Computed values

| formula | symmetry | case | functional | remark | smallest eigenvalue of the on-site force-constant matrix of Ba [eV/Å²] | on-site force constant of Ba along the intermediate principal axis [eV/Å²] | on-site IFC of Ba (stiffest axis) [eV/Å²] |
|---|---|---|---|---|---|---|---|
| β-Ga2O3 | C2/m, monoclinic | Ga-site Ba, Ga_tet site, -1 charge state | PBEsol | its small supercell probably lowers the symmetry | 11.3 | 15.6 | 16.9 |